Simulation summary

With HSE06-D3(BJ)//r²SCAN+rVV10, we obtain for the etch step *ZnF + HF(g) → *ZnF-F + H (on 1 O) (HF splitting its H-F bond; once the site has reacted with 1 HF) on bare amorphous InGaZnO4 (at a site with one Zn that starts bonded to F at 1.96, O at 1.96, O at 1.98 and O at 2.04 Å, 1.16 nm² cell) (remark: not checked against measurements; an adsorbed atom ends beneath the surface; one patch of a glass that a learned potential made; other bonds change too; the reference surface relaxed to a lower form) an energy of the same dissociation (from the separated reactants to its lowest product found, which may be bonded otherwise than in the equation) of -1.24 eV.
Calculations on the etch step HCl(g) → Cl (on 1 Ti) + H (on 1 O) (HCl splitting its H-Cl bond, starting over Ti and O) on hydroxylated TiO$_2$(001) (anatase), 4.7 terminal OH nm⁻² (1.28 nm² surface cell) with rev-vdW-DF2//r²SCAN+rVV10 (remark: not checked against measurements; other bonds change too) yield an E$_{product}$ − E$_{reactants}$ for the same dissociation (reactants separated, product the lowest in energy found and possibly bonded otherwise than written) of -0.48 eV.